Simulation summary

DFT (r2SCAN) predicts that Be₂Si₂AsP₃ (Pm, monoclinic) has an elastic-constant Debye temperature TD of 624.3 K. MACE-MPA-0 (machine-learned potential) predicts that KLi₂Sb (Pmmn, orthorhombic) has an elastic-constant Debye temperature TD of 228.0 K. MACE-MPA-0 (machine-learned potential) gives ScNi4Pt (Cmmm) an elastic-constant Debye temperature TD of 387.3 K. DFT-PBEsol gives Ta₂W₂C₃Si (C2/m, monoclinic) an elastic-constant Debye temperature TD of 342.3 K.